Computed values

Within r2SCAN, NaBaHgBi (F-43m) is found to have a hole mass (harmonic mean over directions) of 1.399 m_e.

Within SOGGA11, AlGa4Co (I4/mcm) is found to have a density of states within about 0.4 eV of the Fermi level of 0.394 states/eV per atom.

NiMnSe3S (Cm) was studied in PBEsol+DMFT, where its theoretical band gap equals 0.00 eV.

The Bi_Pt defect in L12 InPt3 (16.7% Bi doping) was studied in AM05, where its density of states within about 0.4 eV of the Fermi level equals 0.465 states/eV per atom.